{"compound": "MgAl2", "space_group": "Fd-3m", "method": "SCAN", "DOS within ~0.4 eV of E_F [states/eV per atom]": 0.386}
{"compound": "CoPtGe2", "space_group": "Pmn21", "method": "PBE", "lattice parameter a [angstrom]": 3.612, "lattice constant b [angstrom]": 5.433, "c-axis length [angstrom]": 6.162, "calculated density [g/cm3]": 10.97, "⟨d_NN⟩ [angstrom]": 2.427, "minimum atomic pair distance r_min [angstrom]": 2.424}
{"compound": "Li2NaPb", "space_group": "Fm-3m", "method": "revTPSS", "remark": "doubtful", "DOS within ~0.4 eV of E_F [states/eV per atom]": 0.399}
{"compound": "lithium indium oxide", "space_group": "P4/nmm", "system": "neutral point defect Li_In, 32-atom supercell, +1.5% in-plane biaxial strain, (001)-oriented in the ordered crystal's frame, pure-element reservoirs", "method": "PBEsol+D3", "remark": "doubtful: it includes the strain energy of another functional's geometry", "E_form [eV]": 2.6}